DFT results

the reaction Mo(C6H6)2* → Mo(C6H6)* + C6H6* on Mo(110) precovered with 9.1 NH per nm², 1.75 nm² cell / optB88-vdW//rev-vdW-DF2 (remark: the same calculation in rev-vdW-DF2 missed its lab check on clean surfaces' barriers; the layer has a lower arrangement that the search missed; the barrier may be too high, as the path starts above the reactants' lowest state; the saddle has no imaginary mode on a rigid slab; the clean surface's value is doubtful; DFT didn't follow the whole path; it binds differently on the clean surface) / coverage-induced shift of the transition-state energy from its clean-surface value, both relative to the gas phase 1.76 eV
amorphous In-Zn oxide (In:Zn = 1:1), O atom (of a hydroxyl; neighbours Zn at 2.03 Å (which has 5 O), In at 2.27 Å (6 O), In at 2.36 Å (5 O); H at 0.984 Å; 0.98 Å from the defect) at interstitial H (charge +1; as a hydroxyl; nearest metals Zn at 2.5 Å, Zn at 2.6 Å, Zn at 2.6 Å, In at 2.6 Å and In at 2.8 Å), 1 eV broadening, energy scale calibrated to ZnO's measured peak / LAK with a full core hole on r2SCAN geometries (remark: such values missed their lab check; a learned potential made the glass) / oxygen K-edge XAS onset (0.25 Mb cross-section threshold) 533.26 eV / O K-edge XAS centroid (528–548 eV) 539.44 eV / E_peak (O K-edge XAS, peak 1 of 4) 534.9 eV / photon energy of O K-edge absorption peak 2 of 4 536.6 eV / position of the 3rd of 4 oxygen K-edge X-ray absorption peaks 539.9 eV / 4th peak energy in O K-XANES (of 4 peaks) 544.8 eV
In-Ga-O in the amorphous phase (In:Ga at. ratio 1:2), O atom (bonded to 3 In; 3.39 Å from the defect) at an O vacancy (charge +2; the missing O was bonded to 3 In and 1 Ga; nearest metals In at 2.3 Å, In at 2.3 Å, Ga at 2.5 Å, In at 2.9 Å and Ga at 3.6 Å) / LAK on r2SCAN geometries (remark: such values missed their lab check; a learned potential made the glass; includes a lasting rearrangement of the glass) / C_Q(¹⁷O) 5.00 MHz
nickel disilicide (NiSi2) (Fm-3m, #225), freestanding 1.24 nm thick membrane with (111) surface orientation, made, 12 atomic layers thick, terminated on each side by Si 0.78 Å above the next Ni plane before relaxation, ordered top-side N adsorption at 8×10¹⁴ atoms/cm², [10-1] transport at 300 K / PBEsol on rescaled r2SCAN geometries (remark: not checked against measurements) / ballistic Landauer conductance per width 5.82 G₀/nm / ballistic electrical conductance divided by cross-section area 0.362 ×10¹⁵ S/m² / ballistic G/A as a fraction of the bulk value 0.620 / conductivity relative to bulk at the same constant relaxation time 0.409 / ballistic conductance normalized to the clean-film value in the same crystallographic direction 0.668
HCOO adsorbed on Ru(0001) precovered with 5.9 CO per nm², 1.02 nm² cell / rev-vdW-DF2 / nearest surface Ru distance from adsorbate O 2.10 Å / d_O–C of the adsorbed species 1.27 Å / d_C–H of the adsorbed species 1.10 Å
beta-gallium sesquioxide, O(i)–Zr(Ga) center, lowest-energy configuration for each charge state / DD-r2SCAN (remark: not checked against measurements) / minimum principal component of the elastic dipole tensor, charge state -1, Fermi level at the valence band maximum (positive for expansion) 18.7 eV / second-largest principal value of the elastic dipole tensor Pij at q = -1 with the Fermi level at the valence band edge (positive sign for expansion) 24.8 eV / highest principal component of the elastic dipole tensor, P_max (charge state -1, Fermi level at the valence band maximum, positive for expansion of the host) 26.4 eV
pristine W(110), N atom (in C12H30MoN4; bonded to C and Mo, and to W of the surface; one of 2 alike) of reacted Mo(NtBu)2(NMe2)2 (split into C10H24MoN3 (on W) and C2H6N (on W)), at a coverage of 0.67/nm² / r2SCAN+rVV10 (remark: other products may be lower) / N–C bond length 1.48 Å / N–Mo bond length 2.03 Å / r(N_ads–W_surf) 1.96 Å / height z (z = 0 at the top heavy atom of the adsorbate-free surface) 2.3 Å
the gas-phase dissociative ionization e⁻ + LaCp2H → LaCpH⁺ + Cp + 2 e⁻ / B2GP-PLYP-D3(BJ)//ωB97X-D3(BJ) (remark: not checked against measurements) / minimum energy thermochemically required for the reaction at 0 K 9.50 eV
V-doped SiGe (F-43m, 6.25% of Si sites substituted, 1.5×10²¹ cm⁻³), ordered alloy, neutral dopants in a periodic supercell, undoped r2SCAN lattice parameters, without SOC / r2SCAN (remark: the same calculation in HSE06 missed its lab check) / theoretical Δ(EC − EV) of the pristine host with the same density p of jellium-compensated holes 0.032 eV / conductivity effective mass of the undoped host with an equal hole concentration in jellium 0.349 m0 / unscreened plasma energy of the undoped host at the same hole concentration with a jellium background 2.41 eV
amorphous oxide with a metal composition of In:Ga:Zn = 3:2:1, O atom (neighbours Ga at 1.81 Å (which has 4 O), Zn at 1.98 Å (5 O), In at 2.09 Å (5 O); 2.96 Å from the defect) at an O vacancy (charge +2; the missing O was bonded to 3 In and 1 Ga; nearest metals Ga at 2.1 Å, In at 2.3 Å, In at 2.4 Å, In at 2.8 Å and Zn at 2.9 Å), 1 eV broadening, energies calibrated against the measured ZnO peak / r2SCAN with a full core hole (remark: not checked against measurements; a learned potential made the glass; includes a lasting rearrangement of the glass) / O K-edge absorption cross section at the 1st of 3 peaks 1.00 Mb / O K-edge XANES peak height (absolute cross section, 2nd of 3 peaks) 0.78 Mb / O K-edge absorption cross section at the 3rd of 3 peaks 0.36 Mb
magnesium monoxide (MgO) (Fm-3m, #225), Ti(Mg)–Na(Mg) center, charge -1, spin 1, about C2v symmetry, nucleus: O with 6 Mg at 2.10 to 2.11 Å, 4.69 Å from the atom with the most spin, mean of 4 alike / DD-PBE0 on HSE06 geometries / isotropic part of the ¹⁷O hyperfine tensor -0.33 MHz / anisotropic part b of the ¹⁷O hyperfine interaction (A∥ = a_iso + 2b) -0.13 MHz / ¹⁷O CQ 0.05 MHz / Voronoi spin population of the atom 0.001 electrons
Al(N(CH3)2)3Cl* decomposition to Al(N(CH3)2)3* + Cl* on the Al termination of NiAl(100) / r2SCAN+rVV10//rev-vdW-DF2 (remark: the same calculation in rev-vdW-DF2 missed its lab check; DFT didn't follow the whole path) / activation energy from the adsorbed reactant 0.54 eV
α-quartz germanium(IV) oxide (P3121, #152), Sb(i) migration, path: the lowest for long-range travel along one line, charge +3 / PBEsol (remark: not checked against measurements) / Em 0.80 eV
amorphous InGaZnO4 of low density (5.24 g/cm³), O atom (of a hydroxyl; neighbours In at 2.17 Å (which has 6 O), In at 2.17 Å (6 O); H at 0.973 Å; 0.97 Å from the defect) at interstitial H (charge +1; as a hydroxyl; nearest metals In at 2.4 Å, In at 2.6 Å, Ga at 2.9 Å, Ga at 3.0 Å and Zn at 3.2 Å), 1 eV broadening, energy scale calibrated to ZnO's measured peak / r2SCAN with a full core hole (remark: not checked against measurements; a learned potential made the glass) / O K-edge absorption cross section at the 1st of 2 peaks 1.62 Mb / O K-edge XANES peak height (absolute cross section, 2nd of 2 peaks) 0.77 Mb
molybdenum hemicarbide (Mo2C) (Pbcn, #60), Si(i) migration, b > c > a / PBEsol on r2SCAN geometries (remark: not checked against measurements) / migration barrier Em (∥ [001]) 1.49 eV / in-plane migration barrier, (010) plane 2.52 eV / activation energy for migration in three dimensions 2.69 eV / transition-state solution energy of Si, highest saddle, vs. elemental bulk Si 4.98 eV
wurtzite ZnO (P63mc), P on O's site, net spin 0 μB at charge +7 and 1 μB at charge +6 / DD-r2SCAN (remark: it has rearranged away from the named sites; the same atoms are lower as another defect; an unsure charge correction; one vibration describes it poorly; from an extrapolated curve; such barriers missed their lab check, and real ones can be far lower) / Marcus barrier for conduction-band electron capture by the +7 charge state 0.29 eV / Marcus barrier for valence-band hole capture by the +6 charge state 0.03 eV
anatase-phase TiO2 in which 1 Sc and 1 Sb replace Ti atoms in a cell of 16 formula units, minimum-energy configuration among those sampled, fully optimized, Pm symmetry, axes as in undistorted anatase, ordered a ≤ b / LDA (remark: not checked against measurements) / cell parameter a 3.760 Å / b lattice parameter 3.764 Å / unit cell parameter c 9.568 Å / V/Z 33.86 Å^3 / maximum lattice angle deviation from 90° 0.1 °
substitutional Ge at the Ga dangling-bond site (three N neighbours) near the interface between SiO2 and the polar faces of Al0.25Ga0.75N, in Al0.25Ga0.75N, 0.5 Å from the metal-polar Al0.25Ga0.75N(0001)/SiO2 interface (no. 1) / HISS (remark: one site in one model; shallow levels aren't counted; the defect moves or rebonds away from this site; includes a wider rearrangement of the stack; the carrier is trapped on other atoms nearby) / stable charge state at the VBM of Al0.25Ga0.75N 2 e / equilibrium charge state with EF at the conduction band edge of Al0.25Ga0.75N -1 e
4H-carborundum, H(i)–Al(Si) center, at a cubic (k) Si lattice site, total spin moment 1 μB in the -1 charge state and 0 μB in the -2 charge state / r2SCAN + one-dimensional multiphonon theory with HSE06 coupling (remark: one charge is never the lowest (negative U); the pair isn't bound at some charges; such values missed their lab check badly, and real capture can be far faster) / electron capture cross section by direct multiphonon emission at 300 K for the defect in charge state -1 6.6e-18 cm²
reaction Ni(cyclo[C(CHCH3)CHCHCHCH])* → Ni* + cyclo[C(CHCH3)CHCHCHCH]* on Ni-terminated δ-Ni2Si(100) (axes b < a < c) precovered with 15.3 Si per nm², in-plane cell area 1.05 nm² / optB88-vdW//rev-vdW-DF2 (remark: the same calculation in rev-vdW-DF2 missed its lab check on clean surfaces' barriers; the saddle has no imaginary mode on a rigid slab; DFT didn't follow the whole path; the saddle is mainly another motion than the bond's breaking; it binds differently on the clean surface) / coverage-induced shift of the transition-state energy from its clean-surface value, both relative to the gas phase 0.43 eV
w-aluminium nitride, N(i)–S(N) center, lowest-energy configuration for each charge state / DD-r2SCAN (remark: the pair may not be bound; not checked against measurements) / V_rel (q = +1, EF = VBM) 17.8 Å^3 / relaxation volume of the defect with charge +1, electron chemical potential at the CBM 24.8 Å^3 / gradient of formation energy against tensile biaxial strain, (001) plane, charge +1, p-type limit (EF at VBM) -328 meV/% / dE_f/dε for uniaxial stress ∥ [100] (ε > 0 in tension, q = +1, EF = E_VBM, min. over orientations) -150 meV/% / maximum strain derivative of the defect formation energy over orientations, uniaxial tension along [100], charge state +1, Fermi level at the VBM -51 meV/%
the reaction Rh(acac)3* → Rh(CH3C(O)CHC(CH2)O)(acac)2* + H* on Rh(111) precovered with 3.2 C2H5 per nm², 1.57 nm² cell, acac: acetylacetonate / optB88-vdW//rev-vdW-DF2 (remark: the same calculation in rev-vdW-DF2 missed its lab check on clean surfaces' barriers; any barrier to entering the layer is left out) / transition-state energy relative to the gas-phase reactant -1.23 eV
A-lanthanum sesquioxide, point defect Zn(La), charge 0, spin 1/2, about Cs symmetry, nucleus: O with 5 La at 2.70 to 2.80 Å and 3 O at 2.97 to 3.11 Å, with the most spin / PBEsol on HSE06 geometries (remark: a lower, rearranged state exists) / isotropic part of the ¹⁷O hyperfine tensor -19.4 MHz / anisotropic part b of the ¹⁷O hyperfine interaction (A∥ = a_iso + 2b) -79.3 MHz / ¹⁷O CQ -9.37 MHz / Voronoi spin population of the atom 0.570 electrons
Be-Ti codoped zincblende GaN with 8.33% and 8.33% of the cations replaced, respectively, 0 GPa, Ga40Be4Ti4N48 quasirandom supercell, single configuration / r2SCAN (remark: not checked against measurements) / unit-cell parameter a 4.467 Å